DFT results

Rb3Tl4InI8 [R-3m] by r²SCAN+rVV10 → E_above_hull 26 meV atom⁻¹, cohesive energy of the solid 2.68 eV per atom, mass density 5.15 g/cc, energy of formation including the spin-orbit interaction -0.992 eV per atom
CoCm2(SO4)2(TeO3)2 [P-1] by r²SCAN+U → magnetic moment at the Co site 2.62 Bohr magnetons
Ti2PtGa [P4/mmm] by r2SCAN → CIE L* 77, CIELAB a* (+ red, − green) 0.00, CIELAB b* 6, chroma in the CIE L*a*b* colour space 6
MnAl (manganese aluminum) [Pmma] by r2SCAN → imaginary part of the interband dielectric function at 0.5 eV 56, imaginary part of the interband dielectric function at 0.75 eV 36, imaginary part of the interband dielectric function at 1 eV 40, imaginary part of the interband dielectric function at 1.25 eV 37, imaginary part of the interband dielectric function at 1.5 eV 31, imaginary part of the interband dielectric function at 2 eV 23